At the r²SCAN level, Ta$_{2}$V$_{3}$Re$_{6}$Si [Amm2, No. 38] shows a mean interatomic distance between tantalum and its 8 nearest neighbouring atoms of 2.674 Å.
According to r²SCAN, Ta$_{3}$Nb$_{2}$Ge [Cmmm, No. 65] has a mean interatomic distance between tantalum and its 8 nearest neighbouring atoms of 2.838 Å.